Computed values

Compound  System  Functional  Remark  Result
amorphous SiO2 with 1.4 free OH per nm²  etch step (*O)2SiF2 + Cl2(g) → (*O)SiClF2 + *OCl (Cl2 breaking the Si-O back bond; once the site has reacted with 1 HF), at the Si that starts bonded to F at 1.58, F at 1.58, O at 1.59 and O at 1.60 Å, whose 1.59 Å bond breaks, 1.45 nm² cell  r2SCAN+rVV10  one patch of a glass that a learned potential made; one site of one small amorphous model; the surface is metastable, as it has a lower form; so low a frequency is only rough  lower limit for the imaginary reaction-coordinate frequency of the activated complex 102 cm⁻¹
dissociation of adsorbed Ni(CO)4 into adsorbed Ni(CO)3 and CO on the Si-terminated NiSi2(111) surface  -  rev-vdW-DF2  this method missed its lab check  intrinsic activation energy of the surface step, from the adsorbed reactant 0.44 eV; transition-state energy relative to the gas-phase reactant 0.07 eV
amorphous 3:1:2 indium-gallium-zinc oxide  In atom (neighbours O at 2.09, 2.12, 2.15, 2.20 and 2.32 Å; nearest metal Zn at 2.86 Å; 3.5 Å from the defect) at interstitial H (charge +1; as a hydroxyl; nearest metals Zn at 2.3 Å, Zn at 2.5 Å, Zn at 2.5 Å, In at 2.6 Å and In at 2.7 Å)  LAK ΔSCF on r2SCAN geometries  not checked against measurements; a learned potential made the glass; without the cell's charged background, about 0.2 eV higher per unit of positive charge  In 3d core-level binding energy shift relative to the In average in the defect-free film 0.23 eV
amorphous 3:1:1 indium-gallium-zinc oxide  In atom (bonded to 6 O; 3.00 Å from the defect) at interstitial H (charge -1; as a hydroxyl; nearest metals Ga at 2.5 Å, In at 2.7 Å, In at 3.0 Å, In at 3.0 Å and In at 3.3 Å)  r2SCAN  not checked against measurements; a learned potential made the glass; it may ionize in a larger cell; metals trap two of the electrons, and in HSE06 such forms are almost never as stable as charge +1; includes a lasting rearrangement of the glass; without the cell's charged background, about 0.2 eV higher per unit of positive charge; with the core hole its sign may differ  initial-state ΔBE(In 1s) vs. the In mean in the defect-free film -0.07 eV; In 1s binding energy shift in the initial-state approximation, relative to the same atom without the defect -0.26 eV
thermal ALD of Mo on Mo(110) from Mo(C6H6)2, then CH3CH2OH  doses: 10 Pa for 2 s then 100 Pa for 10 s, with 5 s purges  a mean-field microkinetic model on r2SCAN+rVV10//rev-vdW-DF2 (worse than guessing on published processes)  this model missed its lab check; the model has no sink for the precursor's carbon, so any that stays limits growth; no growth of Mo, with solid MoC favoured; that may be false, as this functional puts deposition too far uphill  net growth per cycle (GPC) of Mo at 100 °C 0.00 atoms/nm²
reaction of adsorbed Si3H8 with adsorbed Cl to form adsorbed SiH3SiH2SiH2 and adsorbed HCl on the Si-terminated (110) facet of Mo3Si  -  rev-vdW-DF2  this method missed its lab check  barrier height from the separately adsorbed reactants 1.14 eV
amorphous 1:1:4 indium-gallium-zinc oxide  O atom (bonded to 1 Ga and 3 Zn; 2.87 Å from the defect) at an O vacancy holding two H (charge +2; as one H on metal and a hydroxyl; the missing O was bonded to 2 Ga and 1 Zn; nearest metals Ga at 1.8 Å, Zn at 1.9 Å, Ga at 2.0 Å, Ga at 3.2 Å and Ga at 3.4 Å)  r2SCAN  not checked against measurements; a learned potential made the glass; without the cell's charged background, about 0.2 eV higher per unit of positive charge; with the core hole its sign may differ  initial-state ΔBE(O 1s) vs. the O mean in the defect-free film 0.19 eV; O 1s binding energy shift in the initial-state approximation, relative to the same atom without the defect 0.28 eV
the Al adatom on Al-terminated L12 Al3Lu(110)  ideal cut, lowest-energy termination  RPBE  not checked against measurements; this ideal face wouldn't be stable in equilibrium  E_f^eff at 300 °C (relative to stoichiometric bulk) 0.09 eV